Calculated properties

[DD-PBE0 on HSE06 geometries] 4H-SiC, Si-on-C antisite defect paired with the O interstitial (Si(C)–O(i)), 4H polytype, charge +1, spin 1/2, on the quasi-cubic site of C, about C1 symmetry, nucleus: Si with 3 C at 1.85 to 1.90 Å, 1 O at 1.96 Å and 1 Si at 2.28 Å, 2.28 Å from the atom with the most spin (remark: this charge is never the stable one; the isotropic part lacks core polarization): isotropic part of the ²⁹Si hyperfine tensor = -45.1 MHz, axial spin-dipolar term b of the ²⁹Si A-tensor (A∥ = a_iso + 2b) = -23.5 MHz